DFT results

rev-vdW-DF2//r2SCAN+rVV10 run on bare TiN(100), dicarbonyl(cyclopentadienyl)(ethyl)ruthenium adsorbed on a full inhibitor layer of bis(dimethylamino)dimethylsilane (bound by SiMe2(NMe2)2 → SiC4H12N* + C2H6N*; 1.1 per nm²), less one molecule per cell,, 1.78 nm² cell (remark: not checked against measurements) finished: molecular ΔE_ads (negative for binding) = -0.81 eV
transition-state theory on optB88-vdW//r2SCAN+rVV10 run on bare tungsten(110), reaction HfCp2Me2 → Hf(C5H5)2Me* + Me* (HfCp2Me2 = bis(cyclopentadienyl)dimethylhafnium) at a full inhibitor layer of aniline (bound by aniline → C6H6N* + ½ H2; 2.7 per nm²), less one molecule per cell,, 1.48 nm² cell, gas at 10 Pa (remark: not checked against measurements; a lower path may exist; with estimated vibrations) finished: Ea(from adsorbed state, 250 °C) in the Arrhenius rate law = 0.83 eV, log10[k(250 °C)/s⁻¹] for the adsorbed precursor state reacting = 2.0, log10 kr (reverse reaction, kr in s⁻¹) at 250 °C = 5.5, log₁₀ of the forward reaction rate per surface site (s⁻¹) at 250 °C, back reaction ignored = -1.7
r2SCAN+rVV10 run on Si(110) covered by a monolayer of hydrogen (one atom bound to each uppermost Si), reaction Si-H* + MoOCl4 → Si-MoOCl3* + HCl, 1.25 nm² cell finished: length of the new Mo-Si bond in the product = 2.77 Å
HSE06-D3(BJ)//r2SCAN+rVV10 run on α-cristobalite SiO₂(101) surface with 4.9 Si-H groups per nm², reaction Si-H* + Hf(NEtMe)4 → Si-Hf(NEtMe)3* + HNEtMe (Hf(NEtMe)4 = tetrakis(ethylmethylamido)hafnium), 1.63 nm² cell (remark: not checked against measurements) finished: E(adsorbed products) − E(separated reactants) = -0.03 eV, overall reaction energy, separated reactants to separated products = 0.20 eV, energy of desorption of the volatile product = 0.24 eV
rev-vdW-DF2//r2SCAN+rVV10 run on bare copper(111), reaction HfCp(OMe)3 → Hf(C5H5)(OMe)2* + OMe* (HfCp(OMe)3 = (cyclopentadienyl)trimethoxohafnium) at a full inhibitor layer of butanethiol (bound by BuSH → C4H9S* + ½ H2; 6.1 per nm²), less one molecule per cell,, 1.48 nm² cell (remark: not checked against measurements; the inhibitors move aside, over an unknown barrier) finished: energy of the transition state with respect to the separated reactants = 2.42 eV, energy barrier with respect to the adsorbed state = 3.09 eV, ΔE‡ shift of the TS level by the inhibitor (inhibited − uninhibited, best site on each) = 2.58 eV
transition-state theory on r2SCAN+rVV10 run on hydroxylated m-HfO₂(1̄11) (2.3 terminal OH/nm², 2.3 bridging OH/nm²), reaction MoO2Cl2 → MoO2Cl* + Cl* at a full inhibitor layer of butanethiol (bound by BuSH + OH* → C4H9S* + H2O; 3.8 per nm²), 1.31 nm² cell, gas at 10 Pa (remark: not checked against measurements; from a constrained structure, not a true saddle; the top may be a constrained point on the way into the layer; the top of the way in, as none of the reaction's own was located; with estimated vibrations) finished: log10 of the prefactor of the reaction from the adsorbed state in s⁻¹ at 400 °C = 12.8, log10[k(400 °C)/s⁻¹] for the adsorbed precursor state reacting = 6.2
rev-vdW-DF2//r2SCAN+rVV10 run on bare ruthenium(0001), reaction Cu(dmap)2 → C10H23CuN2O2* + H* (by C-H scission; Cu(dmap)2 = bis(1-dimethylamino-2-propoxo)copper), 1.57 nm² cell (remark: not checked against measurements; other bonds change too) finished: E(adsorbed products) − E(separated reactants) = -4.45 eV
r2SCAN+rVV10 run on β-Si3N4(0001) with 6.0 OH and 6.0 NH per nm², carrying the product of O-H* + Mo(C6H6)2 → O-Mo(C6H6)(C6H6·H)*, reaction Mo(C6H6)(C6H6·H)* + H2 → MoH(C6H6)(C6H6·H)* + H* (with that H on an atom that held the fragment), 1.50 nm² cell (remark: not checked against measurements; a higher saddle may lie on the way; a lower path may exist; the slab has a lower form) finished: energy barrier with respect to the adsorbed state = 1.00 eV, energy of the transition state with respect to the separated reactants = 0.92 eV
optB88-vdW//r2SCAN+rVV10 run on amorphous MoO3 with 4.1 OH per nm² (a model of molybdenum's native oxide), reaction [C5H4N]H* + HfCl4 → [C5H4N]HfCl3* + HCl at a full inhibitor layer of pyridine (bound by pyridine → C5H4N* + H*; 2.0 per nm²), 1.46 nm² cell (remark: not checked against measurements; a structure isn't fully relaxed; one patch of a glass that a learned potential made) finished: overall reaction energy, separated reactants to separated products = -0.23 eV